DFT results

B-substituted wurtzite Al0.75Sc0.25N (8.33% cation-site substitution), film orientation (0001), -2% biaxial strain, Al32Sc12B4N48 simulation cell, one quasi-random structure
functional: LDA
remark: not checked against measurements
static permittivity perpendicular to c (at fixed strain): 10.46
static permittivity along c (at fixed strain): 11.92

bond scission of adsorbed CHCHCHCH(CH)O that gives CHCHCHCH(C)O* and H* on molybdenum (111)
functional: RPBE//rev-vdW-DF2
activation barrier from the adsorbed reactant: 0.23 eV

GeCl4 adsorbed on bare α-Al2O3(0001), coverage 0.73 per nm², intact
functional: HSE06-D3//r²SCAN+rVV10
remark: not checked against measurements; at best metastable, as a reacted form is lower in r2SCAN+rVV10
adsorption energy (negative if bound): -0.95 eV

ferroelectric orthorhombic zirconia, S at the O position, 4a Wyckoff site, 3 Zr + 1 O neighbours at a mean 2.23 Å, growth conditions most favourable to the defect, Δμ_S = -1.89 eV, Δμ_O = -4.68 eV
functional: r²SCAN with HSE06 band edges
remark: an unsure finite-size correction; not checked against measurements
formation energy with Fermi level at valence band top (charge +4): -4.41 eV

one F atom replacing one O atom in amorphous In-Ga oxide (In:Ga atomic ratio 1:5), O site, pre-defect bonds 1.82/1.85 Å to Ga and 2.13 Å to In, E_F = E_C, vs. ½F2 and ½O2
functional: HSE06 (relaxed in HSE06)
remark: a learned potential made the glass; not checked against measurements; one site in one model; includes a lasting rearrangement of the glass
formation energy (charge -1): 0.97 eV

beta-silicon nitride, Mg at the Si position, spin state with total moment 1 μB for defect charge -1 and 0 μB for defect charge -2
functional: HSE06
remark: such energies were too low in their lab check
vertical emission energy if radiative (electron capture at charge -1): 3.45 eV
vertical photoionization energy (electron release from charge -2): 5.12 eV
vertical emission energy if radiative (hole capture at charge -2): 0.65 eV
vertical photoionization energy (hole release from charge -1): 2.32 eV

bare Ru(0001), O atom (bonded to C and Si) of intact adsorbed Si(OEt)4, coverage 0.99 per nm²
functional: r²SCAN ΔSCF on r²SCAN+rVV10 geometries
remark: not checked against measurements; the hole is probably overscreened in this small cell; a charge-transfer final state, so the main line may lie higher
core-level O 1s binding-energy shift (relative to O bonded to C and Si in gaseous Si(OEt)4, after adding the adsorbate-free surface's work function): 1.23 eV
final-state (screening) part of the O 1s shift (relative to O bonded to C and Si in gaseous Si(OEt)4, after adding the adsorbate-free surface's work function): -1.44 eV

low-density amorphous InGaZnO4 (5.24 g/cm³), Zn atom (bonded to 4 O; 3.39 Å from the defect) at an O vacancy (charge 0; the missing O was bonded to 1 In, 1 Ga and 1 Zn; nearest metals In at 1.4 Å, Ga at 1.4 Å, Zn at 2.6 Å, Zn at 3.4 Å and Zn at 3.5 Å)
functional: LAK on r²SCAN geometries
remark: such values missed their lab check; a learned potential made the glass; the sign means little, as η is near 1
quadrupole coupling C_Q of ⁶⁷Zn: -23.4 MHz

isolated slab with 6 metal-atom layers built from bulk P21/c HfO2 in the (001) orientation, 2×1 cell, bare, doped with 1 La for Hf and 1 interstitial H per 53 Å² cell, dopants in the second cation layer
functional: one-shot HSE06 on r²SCAN+rVV10 orbitals and geometries
remark: the same calculation in r2SCAN+rVV10 missed its lab check; includes a lasting rearrangement of the host; includes a move of the H to the surface
segregation energy from the film's middle (negative if favorable): -0.743 eV per La

amorphous 1:3:2 indium-gallium-zinc oxide, Zn atom (bonded to 4 O; 2.52 Å from the defect) at interstitial H (charge +1; as a hydroxyl; nearest metals Zn at 2.4 Å, Zn at 2.5 Å, Ga at 2.6 Å, Zn at 2.7 Å and In at 2.7 Å)
functional: r2SCAN
remark: not checked against measurements; a learned potential made the glass; without the cell's charged background, about 0.2 eV higher per unit of positive charge; with the core hole its sign may differ
initial-state Zn 1s binding-energy shift (relative to its element's mean in the defect-free film): 0.05 eV
initial-state Zn 1s binding-energy shift (relative to the same atom without the defect): 0.32 eV

surface reaction Ti(CH3)Cl3_ads → TiCl3_ads + CH3_ads at the N/Ti-terminated (100) surface of TiN
functional: harmonic transition-state theory on rev-vdW-DF2
remark: this method missed its lab check on barriers
log10 of the forward rate constant in s⁻¹ (200 °C): -2.3
log10 of the forward rate constant in s⁻¹ (300 °C): 0.5
log10 of the forward rate constant in s⁻¹ (400 °C): 2.4
log10 of the backward rate constant in s⁻¹ (300 °C, per site at unit coverages): 7.6
log10 of the reaction probability per collision from the gas (300 °C): 0.0

aqueous-phase silicon–oxygen bond scission by H3PO4 in silicon oxynitride modeled as the Si(NHSiH3)2(OH)-OSiH3 cluster, 3 extra explicit H2O, [etchant] = 1 M, associative pathway
functional: LC-ωPBE-D3(BJ)/SMD//B3LYP-D4
remark: this method missed its lab check
Gibbs energy barrier at 25 °C (largest rise from the reactants or any minimum reached first): 59.8 kJ/mol
log10 of the Eyring rate per bond in s⁻¹ (25 °C, 1 mol/L of etchant): 2.3